| Formula | Case | Theory | Remark | Base-10 logarithm of the reaction probability per incident gas molecule at 300 °C, if not blocked by the layer |
|---|---|---|---|---|
| dissociation of adsorbed HI into adsorbed H and I on Mo(110) with 10.7 preadsorbed O atoms per nm² | 1.12 nm² cell | harmonic transition-state theory on optB88-vdW//rev-vdW-DF2 | the same calculation in rev-vdW-DF2 missed its lab check on clean surfaces' barriers; the layer has a lower arrangement that the search missed; any barrier to entering the layer is left out; the saddle is mainly another motion than the bond's breaking | 0.0 |
| reaction Ru(EtCp)2* → Ru(EtCp)* + (EtCp)* on Ru(0001) precovered with 7.5 NH per nm² | 1.59 nm² cell | harmonic transition-state theory on RPBE//rev-vdW-DF2 | a lower path, on which other bonds change too, may exist; the path may rise further; only an estimate, as no saddle converged; may be too fast, as any rise to the separated fragments isn't counted | -37.3 |